abstraction reaction H + Ta(N(CH₃)₂)5 → Ta(CH₃NCH₂)(N(CH₃)₂)4 + H₂ (gas phase)
functional: PBE0-D3(BJ)//ωB97X-D3(BJ)
remark: the same calculation in ωB97M-V missed its lab check on activation energies
enthalpy of the doublet transition state relative to the separated reactants at 298 K: -5.4 kJ mol⁻¹

gas-phase ligand-exchange reaction ScBr₃ + SiCl₄ → ScBr₂Cl + SiBrCl₃
functional: r2SCAN-D4//ωB97X-D3(BJ)
remark: not checked against measurements
enthalpy of the singlet transition state relative to the separated reactants at 298 K: 42.1 kJ mol⁻¹

ligand exchange Sb(N(CH₃)₂)3 + Si₂H₆ → SbH(N(CH₃)₂)2 + CH₃N(CH₃)SiH₂SiH₃ in the gas phase
functional: PW6B95-D3(BJ)//ωB97X-D3(BJ)
remark: not checked against measurements
enthalpy of the singlet transition state relative to the separated reactants at 298 K: 44.8 kJ mol⁻¹

oxidative addition reaction Ir(CH₂CHCH₂)(CO)₂ + CH₃OH → IrH(CH₂CHCH₂)(CH₃O)(CO)₂ in the gas phase
functional: ωB97M-V//ωB97X-D3(BJ)
remark: this method missed its lab check on activation energies
enthalpy of the singlet transition state relative to the separated reactants at 298 K: 132.5 kJ mol⁻¹

gas-phase protolysis MoHCp(CO)3 + CH3OH → MoH(CH3O)(CO)3 + CpH
functional: r2SCAN-D4//ωB97X-D3(BJ) (ωB97X-V for some structures)
remark: the same calculation in ωB97M-V missed its lab check on activation energies; the saddle lies below the separated products
enthalpy of the singlet transition state relative to the separated reactants at 298 K: 115.4 kJ mol⁻¹

gas-phase protolysis Al(CH₃CH(CH₃)O)(CH₃)I + HI → Al(CH₃CH(CH₃)O)I2 + CH₄
functional: CCSD(T)//ωB97X-D3(BJ)
remark: the same calculation in ωB97M-V missed its lab check on activation energies; its basis overbinds saddles with such heavy atoms, so the barrier is probably too low
enthalpy of the singlet transition state relative to the separated reactants at 298 K: 29.5 kJ mol⁻¹

gas-phase reaction Mo(MeCp)(CO)(NO) + SiH3NHSiH3 → MoH(N(SiH3)2)(MeCp)(CO)(NO), second reactant: a molecular model of an imide bridge; surface modeled: silicon nitride
functional: PBE0-D3(BJ)//ωB97X-D3(BJ)
remark: not checked against measurements
enthalpy of the singlet transition state relative to the separated reactants at 298 K: -37.4 kJ mol⁻¹

oxidative addition reaction IrH(PF₃)₃ + CH₃CH₂I → IrH(C₂H₅)I(PF₃)₃ in the gas phase
functional: PW6B95-D3(BJ)//ωB97X-D3(BJ)
remark: the same calculation in ωB97M-V missed its lab check on activation energies; backside and radical paths weren't searched
enthalpy of the singlet transition state relative to the separated reactants at 298 K: 60.7 kJ mol⁻¹